At the r²SCAN level, diffusion of Al along the Σ3 (112) symmetric tilt grain boundary with a [1-10] tilt axis in bcc Mo (remark: this method missed its lab check) shows a migration barrier of the pair of substitutional Al and a vacancy on Mo sites (along [1-10]) of 1.51 eV and a migration barrier of the pair of substitutional Al and a vacancy on Mo sites (along [11-1]) of 1.28 eV.